[r²SCAN+D3(BJ)] trigonal MoW3S7Te [P3m1]: ΔEf = -0.87 eV per atom
[AM05] tetragonal NbPt6Sn [P4/mmm] (remark: doubtful: it includes the strain energy of another functional's geometry): ΔEf = -0.50 eV per atom
[DFT-LDA] tetragonal SrAuZnAs2 [I-4m2] (remark: doubtful: it includes the strain energy of another functional's geometry): ΔEf = -0.51 eV per atom
[MS-PBEl] tetragonal V2MoAl [P42/mmc] (remark: doubtful: it includes the strain energy of another functional's geometry): ΔEf = -0.17 eV per atom